When the Al2NP (110) surface (space group Pmc21) (film thickness 12.0 Å) is calculated with r²SCAN, the E_vac − E_CBM is 3.47 eV. When a neutral vacancy on the Cl sublattice (VCl) in a sheet of CaCl6Mn (32 atoms/cell) is calculated with WC, the E_vac − E_CBM is 5.96 eV. When the CrCuO3SSr2 (100) surface (space group P4/nmm) (film thickness 3.9 Å) is calculated with PBEsol, the E_vac − E_CBM is 1.61 eV. When an atomically thin sheet of Bi3InSb2Te9 (space group Cm) (2-layer stack) is calculated with r²SCAN+D3(BJ) (remark: doubtful), the E_vac − E_CBM is 4.67 eV. We ran rVV10 on a sheet of AlB2N3 (space group P63/mcm) (3 layers) and found that its E_vac − E_CBM is 2.24 eV. When the (010) facet of calcium zirconate (CaZrO3) (space group Cmcm) (film thickness 10.3 Å) is calculated with PBEsol, the E_vac − E_CBM is 1.29 eV. When the C3Ca3Se (11-20) surface (space group P-6m2) (film thickness 8.1 Å) is calculated with r²SCAN, the E_vac − E_CBM is 2.04 eV. We ran HSE06 on the (010) facet of dicalcium manganate (Ca2MnO4) (space group Pbam) (film thickness 9.2 Å) and found that its E_vac − E_CBM is 2.63 eV. We ran HISS on the (100) surface of CuAsTe3 (space group Cmc21) (8.5 Å film) and found that its E_vac − E_CBM is 4.23 eV. We ran HSE06 on the (100) surface of InAlS2 (space group I4/mcm) (11.7 Å film) and found that its E_vac − E_CBM is 5.05 eV. We ran r²SCAN on the AuCs3Ge4 (100) surface (space group Pmmn) (film thickness 17.8 Å) and found that its E_vac − E_CBM is 1.95 eV. We ran HSEsol on the CdCu2S2SiTe2 (110) surface (space group Fmm2) (film thickness 8.6 Å) and found that its E_vac − E_CBM is 4.80 eV. We ran r²SCAN+D3(BJ)-ATM on the (100) surface of CaZrV2O8 (space group I-4m2) (7.0 Å film) and found that its E_vac − E_CBM is 4.59 eV. When the (100) surface of CdHgZn3Se5 (space group Imm2) (8.2 Å film) is calculated with HSE03, the E_vac − E_CBM is 3.94 eV. When the CaK2S4Sn2 (010) surface (space group C2/m) (film thickness 8.1 Å) is calculated with HSE06, the E_vac − E_CBM is 2.91 eV. When the AsBa2HgSb (010) surface (space group P21/m) (film thickness 4.7 Å) is calculated with HLE16, the E_vac − E_CBM is 2.75 eV. We ran LDA on the ordered In0.5Ga0.5F3 (11-20) surface (space group R-3) (film thickness 7.8 Å) and found that its E_vac − E_CBM is 6.77 eV. We ran HISS on an atomically thin sheet of CoMoO6Te (space group P21212) (2-layer stack) (remark: not the ground state) and found that its E_vac − E_CBM is 4.64 eV. We ran r²SCAN on a (10-10)-oriented film of AgCl6Rb2Rh (slab thickness of about 12 Å, indexed in the ordered cell, Rb atoms nearest the surface replaced with Na) and found that its E_vac − E_CBM is 4.21 eV. We ran HSE06 on the AsO6PbV (11-20) surface (space group P312) (film thickness 7.5 Å) and found that its E_vac − E_CBM is 4.50 eV. When the Cl4Cs2I2Te (101) surface (space group I4/mmm) (film thickness 6.3 Å) is calculated with optPBE-vdW, the E_vac − E_CBM is 3.65 eV. We ran HSE06 on the Cd2OS (110) surface (space group I-42d) (film thickness 3.9 Å) and found that its E_vac − E_CBM is 3.82 eV. We ran r²SCAN+rVV10 on a Se substitutional on Te (SeTe) in a sheet of HITeZr (substituted fraction x = 1/9) (remark: doubtful) and found that its E_vac − E_CBM is 2.76 eV. We ran EV93 on the Bi2Ge2O7 (110) surface (space group C2/m) (film thickness 17.0 Å) and found that its E_vac − E_CBM is 3.07 eV.